First-principles data

At the r2SCAN meta-GGA level, A15 Nb3Pt shows an ε′(633 nm) of -4.5 and an imaginary part of the dielectric function at 633 nm of 35.